Simulation summary

With r²SCAN+DMFT at 600 K with a fixed double counting, we obtain for Al3 Mn1 Pd4 [#166] a magnetic-ion PDOS normalized to the total DOS at the poorer DMFT gap edge (0 when the gap is absent or determined by a wide band) of 0.00 %.
With DFT-r2SCAN, we obtain for the (10-12) surface plane of hexagonal MgB<sub>2</sub> an electron work function of 3.5 eV.
With the RPA on formation and cohesion (on r²SCAN's orbitals), we obtain for P1 Sr1 [#189] a RPA cohesive energy of 3.65 eV per atom and a random-phase-approximation (RPA) formation energy of -1.21 eV per atom.
Calculations on C3 Pb1 Ti4 [#166] with DFT-r2SCAN yield a shear modulus of 97.8 GPa and an E of 246 GPa.